DFT results

## InSbTe3 in R3m
QSGW with the vertex results
band gap by QSGW with the vertex: 0.00 eV

## Bi2OSe2 in C2/m
r2SCAN+D4 results
volume: 26 Å³ per atom

## ordered InAs0.5P0.5 in P-4m2, (1 1 2) facet
the study of adsorption in HSE06 (starting from r2SCAN's structures) results
adsorption energy of H by HSE06: 0.27 eV

## SrCe2Cu4Ge4 in Immm
r2SCAN+rVV10 results
formation energy: -0.6 eV per atom

## ordered PbZr0.5Ti0.5O3 in I4mm
DD-r2SCANH with spin-orbit coupling results
excess of the least direct gap over the band gap by DD-r2SCANH: 0.46 eV

## YTi2Fe9 in R-3m
DFT (r2SCAN) results
largest atomic moment: 2.67 μB
magnetisation: 1.23 T
size of the spin polarisation at Fermi level: 32 %

## Zr4Ga3C6 in P63/mmc
DFT (r2SCAN) results
density: 6.53 g/cm³
energy above competing phases: 162 meV/atom
cohesive energy: 6.38 eV/atom
states at Fermi level: 0.08 per eV per atom

## MnPtAl in P6_3/mmc, (11-20) facet
DFT (r2SCAN) results
work function: 4.7 eV

## CaBe8Cd7Ge16P32 in I-4, (2 1 1) facet
DFT (r2SCAN) results
surface energy: 0.8 J/m²

## AgSbTe2 in P4/mmm, (2 1 0) facet
RPBE results
remark: perhaps lowered by a distortion
surface energy: 0.0 J/m²

## AgMg2InSe4 in Pmn2_1
r2SCAN+rVV10 results
net magnetic moment: 0.0 μB per atom

## ScCoGe2 in Pbam
DFT (r2SCAN) results
formation energy: -0.5 eV per atom